a-HfO2 (6.7 OH/nm²), surface Hf atom (bonded to 6 O, and to Cl of the adsorbate; 3.1 Å below the adsorbate-free surface's top heavy atom) beside the adsorbed product of the step O-H* + ZrCl4 → O-ZrCl3* + HCl, adsorbed at a surface density of 0.84 × 10¹⁴ per cm² / PBEsol ΔSCF on r²SCAN+rVV10 geometries (remark: its lab check passed, but had no case like this; one small patch, and a learned potential made the glass; the product may have lower forms; less sure for a transition metal in a compound) / core-level Hf 4f7/2 binding-energy shift (relative to the substrate's own line) 0.48 eV